Calculated properties

[HSE] HfSe3 (hafnium triselenide) (Cmcm), (130) facet, outermost layer Se, subsurface Se (out of HfSe), Hf (out of HfSe), Se and Se, from the bulk band edges: ionization potential = 5.4 eV
[r²SCAN] Lu2ZnO4 (C2/m), (311) facet, outermost layer ZnO (out of ZnO4), subsurface 3 O (out of ZnO4) and 2 Lu, from the bulk band edges: ionization potential = 6.0 eV
[HSE] AuGeP (C2), (110) facet, outermost layer P, subsurface Au, from the bulk band edges: ionization potential = 5.5 eV
[HSE] wurtzite cadmium telluride, (11-20) facet, outermost layer CdTe, subsurface CdTe, from the bulk band edges: ionization potential = 5.7 eV [expt.: CdTe (F-43m): ionisation energy 5.78 eV]
[r2SCAN+U] Na2VO(P2O7) (P2_1/c), (110) facet, outermost layer O, subsurface O and O, from the bulk band edges: ionization potential = 7.2 eV
[HSE] K6Na3AlSb4 (P63/mmc), (0001) surface, ending in half a plane of Sb over 3 K, from the bulk band edges: ionization potential = 2.9 eV
[r²SCAN] AgTiF6 (P-1), (10-1) surface, ending in half a plane of Ag over F, from the bulk band edges: ionization potential = 8.8 eV
[r²SCAN] alpha-Sr2Cu(BO3)2, (001) facet, outermost layer 2 O, subsurface SrB, from the bulk band edges: ionization potential = 4.7 eV